Calculated properties

Within r2SCAN+rVV10, a free-standing (101) film of 8 cation layers cut from polar orthorhombic (Pca21) HfO2 (polar axis c, with 3 HCl taken up on each face per 36 Å² cell) (remark: not checked against measurements; it may have no barrier to the lower form; only metastable) is found to have a mean nearest-neighbor cation–anion distance in cation layer 7 from the polarization's positive face of 2.126 Å and a mean nearest-neighbor cation–anion distance in cation layer 8 from the polarization's positive face of 2.226 Å.

Within r2SCAN+rVV10, an M-phase (P21/c) Hf0.5Zr0.5O2 (110) film with 8 layers of metal ions and vacuum on both sides (alternating Hf and Zr planes, 1 O adsorbed as peroxide on each surface per 38 Å² cell) (remark: not checked against measurements) is found to have an average nearest-neighbour bond length in cation plane 7 starting from the higher-vacuum-level face of 2.146 Å and an average nearest-neighbour bond length in cation plane 8 starting from the higher-vacuum-level face of 2.097 Å.